Calculated properties

According to HSE06, NaCe3S6 in Cmc21 has a computed smallest valence-to-conduction band separation at the same k-point of 0.57 eV.

At the r2SCAN level, Dy3Rh3Ga8 in Immm shows a Dy 5d contribution to N(E_F) in states per eV per Dy atom of 0.58, a Rh 4d contribution to N(E_F) in states per eV per Rh atom of 0.70, a Ga 4s contribution to N(E_F) in states per eV per Ga atom of 0.031 and a Ga 4p contribution to N(E_F) in states per eV per Ga atom of 0.34.

At the r2SCAN+U level, Ba2Co3F10 in C2/m shows a maximum spin moment within an atomic sphere of 2.63 μB.

According to HSE06, CrBr2·2H2O in C2/m has a computed bandgap of 2.82 eV.

According to r2SCAN, monoclinic Gd2WO6 has a Pugh's ratio B/G of 2.29, a speed of sound (longitudinal) of 4.87 km s⁻¹, a transverse acoustic velocity of 2.56 km s⁻¹, a mean sound speed of 2.86 km s⁻¹, a Θ_D of 360 K and a κ_L,min of 1.0 W/m·K.

According to r2SCAN, YCu3As2 in P-3m1 has a cell volume per atom of 16.2 A^3/atom.

At the r2SCAN shifted to the HSE06 gap + SOC level, SrBi2TiO6 in R3 shows a photon energy hν at the 1 per micron onset of direct absorption of 3.40 eV, a computed energy difference ΔE (absorption onset minus band gap) of 0.04 eV, a photon energy hν at the 10 per micron onset of direct absorption of 3.45 eV, an optical absorption coefficient for vertical transitions at a wavelength of 589 nm of 0.00 per μm and a limiting efficiency of a 0.5-micrometre-thick solar cell based on the direct absorption spectrum of 1.7 %.

According to r2SCAN, Y2NiZn2 in C2/m has a zz component of the Ni electric-field-gradient tensor in its principal axis system of -3.17 ×10²¹ V/m², a nickel electric field gradient (EFG) asymmetry parameter of 0.20, an absolute value of the nuclear quadrupole coupling constant of nickel of 12.4 MHz and a highest ν_NQR(Ni) of 6.26 MHz.

At the r2SCAN level, RuZnSn4 in I4/mcm shows a plasma frequency of 2.16 eV, a Fermi velocity v_F (rms) of 3.86 ×10⁵ m/s, a bulk resistivity × electron mean free path of 47.7 ×10⁻¹⁶ Ω m², a lowest plasma frequency ω_p of 1.80 eV, a largest principal plasma frequency of 2.75 eV and a resistivity–mean free path product along the best axis of 30.4 ×10⁻¹⁶ Ω m².

At the r2SCAN level, Pd2PtBi2 in R-3m shows a bandwidth of hyperbolic dispersion of 0.00 eV and an average imaginary part of the interband relative permittivity (800–2500 nm) of 46.

At the r2SCAN+U level, Bi17W3O34 in P1 shows a number of electrons in occupied 2p states per O atom of 5.0 and a mean energy of the filled oxygen 2p states measured from the valence band edge of -3.66 eV.

At the r2SCAN level, NbNiRh in Amm2 shows an unscreened plasma energy of the conduction electrons of 2.50 eV, a lowest unscreened intraband plasma energy over electric-field directions of 1.90 eV, a lowest-energy plasmon of 11.53 eV, a fraction of incident sunlight absorbed by an opaque specimen of 40 %, a luminous transmittance of a 10 nm thick film of 14 % and a bandwidth of hyperbolic dispersion of 0.00 eV.

At the r2SCAN level, Ti4WIr5 in P4/mmm shows a heat of formation of -0.77 eV atom⁻¹.

At the r2SCAN level, TaNb4Se2S2 in C2/m shows a Ta 5d contribution to N(E_F) in states per eV per Ta atom of 0.33, a Nb 4d contribution to N(E_F) in states per eV per Nb atom of 0.76, a Se 4p contribution to N(E_F) in states per eV per Se atom of 0.11 and a S 3p contribution to N(E_F) in states per eV per S atom of 0.097.

At the r2SCAN+rVV10 level, Ba2ZnTe2F2 in P-4m2 shows a hydrostatic bulk modulus of 45.3 GPa.

According to r2SCAN, IrGaAl in Pnma has a Bader volume averaged over Ir sites of 25.6 Å^3, a Bader volume averaged over Ga sites of 12.6 Å^3 and a Bader volume averaged over Al sites of 6.2 Å^3.

According to r2SCAN+rVV10, ZnMnTeSe in R3m has a zz component of the Zn electric-field-gradient tensor in its principal axis system of 0.085 ×10²¹ V/m², a zinc electric field gradient (EFG) asymmetry parameter of 0.20, an absolute value of the nuclear quadrupole coupling constant of zinc of 0.252 MHz, a highest ν_NQR(Zn) of 0.075 MHz, a zz component of the Mn electric-field-gradient tensor in its principal axis system of 1.00 ×10²¹ V/m² and a manganese electric field gradient (EFG) asymmetry parameter of 0.23.

According to r2SCAN, Sc2InSe in R3m has a bandwidth of hyperbolic dispersion of 0.00 eV and an average imaginary part of the interband relative permittivity (800–2500 nm) of 26.

According to r2SCAN+U, LiCaMnF6 in C2/c has a number of electrons in occupied 3d states per Mn atom of 4.7, a mean energy of the filled manganese 3d states measured from the valence band edge of -3.90 eV, a number of electrons in occupied 2p states per F atom of 5.7 and a mean energy of the filled fluorine 2p states measured from the valence band edge of -3.80 eV.

According to r2SCAN, Sr2Au3Al4Ge in P-4m2 has a lightness in the CIE L*a*b* color space of 79, an a* of 2, a b* of 2 and a C* value in CIELAB color space of 3.

At the r2SCAN+rVV10 level, Rb6Au2H3Br in C2/m shows a closest Rb–H contact distance of 2.82 Å, an Au–Au nearest-neighbor distance of 2.89 Å and a closest Rb–Br contact distance of 3.33 Å.

At the r2SCAN level, TiMo2CoP4 in P-3m1 shows a computed bandgap of 0.00 eV.

According to r2SCAN, FrKH4 in P1 has a cell volume per atom of 22.7 A^3/atom.

At the r2SCAN level, Na2AgF4 in P21/c shows a Néel temperature of 2.3 K, a mean-field critical temperature of 4.3 K and a paramagnetic Curie–Weiss temperature of -3.7 K.

At the r2SCAN level, HfTe in I41md shows a real part of the dielectric function at 633 nm of 7.6 and an imaginary part of the dielectric constant at a wavelength of 633 nm of 17.

At the r2SCAN level, GaHf3N2 in P63/mmc shows a heat of formation of -1.43 eV atom⁻¹.

At the r2SCAN level, HfGa in Pbcm shows an interband ε_2 at 3 eV of 14 and an interband ε_2 at 5 eV of 11.

At the r2SCAN+rVV10 level, C12H24Br8Fe2N24Zn in P-3 shows a closest C–H contact distance of 1.08 Å, a N–N nearest-neighbor distance of 1.29 Å, a closest C–N contact distance of 1.32 Å, a closest Zn–N contact distance of 2.15 Å and a closest Fe–Br contact distance of 2.33 Å.

According to r2SCAN+rVV10 shifted to the HSE06 gap, AgAlP2Se6 in C2 has a computed energy difference ΔE (absorption onset minus band gap) of 0.54 eV, a photon energy hν at the 10 per micron onset of direct absorption of 2.76 eV, an optical absorption coefficient for vertical transitions at a wavelength of 589 nm of 0.00 per μm and a limiting efficiency of a 0.5-micrometre-thick solar cell based on the direct absorption spectrum of 9.2 %.

According to r2SCAN, Ta3Nb2Ru in Imma has an interband ε_2 at 3 eV of 19 and an interband ε_2 at 5 eV of 16.

According to r2SCAN+rVV10, K2Zn2MnTe4 in C2/m has a computed bandgap of 1.01 eV.

At the r2SCAN level, Ce2MnO2Te2 in C2/m shows a zz component of the Mn electric-field-gradient tensor in its principal axis system of -8.07 ×10²¹ V/m², a manganese electric field gradient (EFG) asymmetry parameter of 0.08, an absolute value of the nuclear quadrupole coupling constant of manganese of 64.4 MHz, a highest ν_NQR(Mn) of 19.3 MHz, a zz component of the O electric-field-gradient tensor in its principal axis system of 2.18 ×10²¹ V/m² and an oxygen electric field gradient (EFG) asymmetry parameter of 0.11.